Simulation summary

Within r²SCAN+rVV10, C14H8Br2F2O2 (P21/c) is found to have a volume of 11.4 Å³ per atom.
Within r2SCAN, LaGa₄ (Imma, orthorhombic) is found to have a volume of 20.6 Å³ per atom.
Cs₂BaUSe₄ (P2/m, monoclinic) was studied in r²SCAN+rVV10, where its volume equals 36.5 Å³ per atom.
Within r²SCAN+rVV10, Ra3Te2Se (P-3m1) is found to have a volume of 44.3 Å³ per atom.